Compound & Space group & Case & Functional & Remark & Result \\
\hline
Y2Zn5Si & P21/m & Cu substituting for Zn (3-fold site), 1 in 20 & r2SCAN & - & lattice constant a 4.244 Å; cell length b 8.665 Å; unit cell dimension c 8.105 Å; average bond length at the dopant site (3 nearest neighbors) 2.427 Å; relative change in volume per atom -0.396 % \\
titanium zirconium molybdenum carbide (Ti2ZrMoC4) & R3m, No. 160 & - & PBEsol & - & V/N 10.6 Å³ per atom \\
Co3Ni & R-3m & (11-20) surface, 7.3 Å film & vdW-DF-C09 & - & magnetic moment per atom 1.44 μB/atom \\
BaLaFeBiO6 & Cm, No. 8 & neutral interstitial hydrogen atom, supercell size: 30 atoms & r2SCAN & - & density of states N(E) averaged over approximately E_F ± 0.4 eV 0.066 states/eV per atom; near-E_F spin polarization 74.80 %; total spin magnetic moment of the cell 13 μB; largest on-site spin moment 3.824 μB \\
Ti-Ni compound Ti3Ni4 & R-3, No. 148 & nickel-site platinum (8-fold site), 1 of 16 replaced & SOGGA11 & doubtful: it includes the strain energy of another functional's geometry & substitution energy E_sub -1.15 eV \\
Cr-Ru-Zn compound CrRu2Zn & P4/mmm, No. 123 & zinc-site magnesium, Mg doping level: 12.5% & AM05 & - & density of states N(E) averaged over approximately E_F ± 0.4 eV 0.895 states/eV per atom; largest on-site spin moment 0.005 μB \\
titanium(II) sulfide & P63/mmc, No. 194 & (11-20) face, d_slab = 11.2 Å & PBEsol & - & workfunction 3.73 eV \\
Sr-Ir-Zn compound SrIrZn2 & P63/mmc, No. 194 & - & SevenNet-l3i5 (machine-learned potential) & - & formation energy -0.35 eV/atom \\